At the MACE-MPA-0 (machine-learned potential) level, ZrW2Cr2MoN6 (space group P312) (remark: doubtful: the cell and its end members may not have kept one structure) shows a mixing energy relative to ZrW2Mo3N6 and ZrW2Cr3N6 in the P312 structure of 4.759 meV per atom.